compound & space group & functional & remark & energy of mixing from Y2ScInN4 and Ga2ScInN4 in the Pmmm structure [meV/atom] \\
\hline
YGaScInN$_4$ & Pmm2, orthorhombic & SevenNet-0 (machine-learned potential) & doubtful: the cell and its end members may not have kept one structure & 15.03 \\